DFT results

With TASK, we obtain for an O vacancy near the interface of amorphous Al2O3 on ZnO(11-20) (2.3 Å into the ZnO from interface 1, at a site bonded to 4 Zn) (remark: one site in one model; the same calculation in HSE06 missed its lab check) a transition level above valence band of ZnO (+2/0) of 1.18 eV.